When the reaction C3H7O* → C3H6O + H* at a full inhibitor layer of isopropanol (bound by iPrOH → C3H7O* + ½ H2; 3.4 per nm²) on pristine Cu(111) (1.48 nm² cell) is calculated with transition-state theory on optB88-vdW//r²SCAN+rVV10 (remark: r2SCAN+rVV10 missed its lab check on layers' densities and losses), the log10 of the site-normalised net rate (s⁻¹) at 150 °C, parallel reactions not considered is 1.7, the log10 of the site-normalised net rate (s⁻¹) at 250 °C, parallel reactions not considered is 4.0, the log10 of the site-normalised net rate (s⁻¹) at 350 °C, parallel reactions not considered is 5.6 and the log10 of the site-normalised net rate (s⁻¹) at 450 °C, parallel reactions not considered is 6.8. We ran transition-state theory on r²SCAN+rVV10 on tetrakis(dimethylamido)hafnium adsorbed on a full inhibitor layer of (tert-butyl)(dimethylamino)dimethylsilane (bound by SiMe2(tBu)(NMe2) → SiC8H20N* + ½ H2; 2.0 per nm²), less one molecule per cell, on pristine W(110) (1.48 nm² cell, gas at 10 Pa) (remark: not checked against measurements; with estimated vibrations) and found that its common logarithm of the fraction of sites occupied by the intact molecule at equilibrium at 250 °C, disregarding reactions is -7.6.